Simulation summary

DFT (LDA) predicts that the (010) surface of Ge2STe (#8) (11.9 Å film) has an E_vac − E_VBM of 4.9 eV.

PBE+D3 gives a freestanding sheet of Sn2GeSe6 (#12) (2 layers) an E_vac − E_VBM of 5.8 eV.

HSE06@PBE gives the (11-20) surface of Mg2PCl (P3m1) (5.9 Å film) an E_vac − E_VBM of 5.4 eV.

DFT-PBE predicts that a thin (110)-oriented layer of InAs (about 9 Å thick) has an E_vac − E_VBM of 4.8 eV.

DFT-HSE06 gives the (11-20) surface of GaAlPSb (P3m1) (12.3 Å film) an E_vac − E_VBM of 5.1 eV.

DFT-r2SCAN predicts that the (100) surface of CoMgO2 (#31) (6.6 Å film) (remark: not the ground state) has an E_vac − E_VBM of 4.1 eV.

DFT-PBE gives the (001) surface of reidite (ZrSiO4) (10.6 Å film) an E_vac − E_VBM of 7.4 eV.

rVV10 gives a freestanding sheet of AuH4CoO4 (#2) (2 layers) an E_vac − E_VBM of 3.6 eV.